Simulation summary

The (0001) facet of Sc2CBi (No. 166) was studied in r²SCAN (remark: on the Sc side of (0001), nearest to Sc), where its energy barrier for dissociating gaseous H2 on the surface (r²SCAN) equals 0.14 eV and its ETS(H2 dissociation, r²SCAN) equals 0.14 eV.
Within r²SCAN, the (0001) facet of ZnThSi2 (No. 164) (remark: on (0001), next to Si and Zn) is found to have an energy barrier for dissociating gaseous H2 on the surface (r²SCAN) of 0.97 eV, an ETS(H2 dissociation, r²SCAN) of 0.97 eV and an adsorption energy ΔE_ads of H2 dissociated into neighboring fragments, calculated with r2SCAN of 0.66 eV.
The (0001) facet of Ti4Cd2Mg6O7 (No. 164) was studied in r²SCAN (remark: on (0001), next to Cd), where its energy barrier for dissociating gaseous H2 on the surface (r²SCAN) equals 1.29 eV, its ETS(H2 dissociation, r²SCAN) equals 1.29 eV and its adsorption energy ΔE_ads of H2 dissociated into neighboring fragments, calculated with r2SCAN equals 0.29 eV.
Within r²SCAN, the (110) facet of HgNiMg2 (No. 225) (remark: on (110), nearest to Ni) is found to have an energy barrier for dissociating gaseous H2 on the surface (r²SCAN) of 0.09 eV and an ETS(H2 dissociation, r²SCAN) of 0.09 eV.
The (011) surface of MgCoGa2 (Pnma) was studied in r²SCAN (remark: on (011), nearest to Co and Mg), where its energy barrier for dissociating gaseous H2 on the surface (r²SCAN) equals 0.39 eV, its ΔE‡_diss(H2*, r²SCAN) equals 0.45 eV and its ETS(H2 dissociation, r²SCAN) equals 0.39 eV.
Within r²SCAN, the (010) surface of orthorhombic LaGaO3 (Pnma) (remark: on (010), nearest to O) is found to have an energy barrier for dissociating gaseous H2 on the surface (r²SCAN) of 0.54 eV, a ΔE‡_diss(H2*, r²SCAN) of 0.66 eV and an ETS(H2 dissociation, r²SCAN) of 0.54 eV.
Within r²SCAN, the (010) facet of Sn5In36CuNi17Na (No. 1) (remark: on the NaIn3 side of (010), with the saddle 0.20 eV below the gas) is found to have an energy barrier for dissociating gaseous H2 on the surface (r²SCAN) of 0 eV.
Within r²SCAN, the (110) facet of SnPtZr (No. 216) (remark: on (110), with the saddle 0.55 eV below the gas) is found to have an energy barrier for dissociating gaseous H2 on the surface (r²SCAN) of 0 eV.
The (100) facet of SnLa6Te7 (No. 4) was studied in r²SCAN (remark: on (100), with the saddle 0.06 eV below the gas), where its energy barrier for dissociating gaseous H2 on the surface (r²SCAN) equals 0 eV.
The (110) facet of lambda-tantala was studied in r²SCAN (remark: on (110), next to O and Ta), where its energy barrier for dissociating gaseous H2 on the surface (r²SCAN) equals 0.61 eV, its ΔE‡_diss(H2*, r²SCAN) equals 0.77 eV, its ETS(H2 dissociation, r²SCAN) equals 0.61 eV and its adsorption energy ΔE_ads of H2 dissociated into neighboring fragments, calculated with r2SCAN equals 0.26 eV.
Within r²SCAN, the (0001) surface of Hf4In2C3 (P-3m1) (remark: on (0001), next to In) is found to have an energy barrier for dissociating gaseous H2 on the surface (r²SCAN) of 1.09 eV, an ETS(H2 dissociation, r²SCAN) of 1.09 eV and an adsorption energy ΔE_ads of H2 dissociated into neighboring fragments, calculated with r2SCAN of 0.26 eV.
The (010) facet of Ta2Zr4BeBr12 (No. 2) was studied in r²SCAN (remark: on (010), nearest to Br and Ta), where its energy barrier for dissociating gaseous H2 on the surface (r²SCAN) equals 0.84 eV.